Computed values

Compound, System, Functional, Remark, Electric quadrupole coupling constant C_Q of the O-17 nucleus [MHz]
amorphous InGaZnO4 (cooled at 3 K/ps), "O atom (bonded to 1 In, 1 Ga and 1 Zn; 3.77 Å from the defect) at interstitial H (charge -1; as H on metal; nearest metals Zn at 1.6 Å, Ga at 2.0 Å, Zn at 2.2 Å, Zn at 2.8 Å and Ga at 2.9 Å)", LAK on r2SCAN geometries, such values missed their lab check; a learned potential made the glass; usually not the lowest form at this charge, 4.08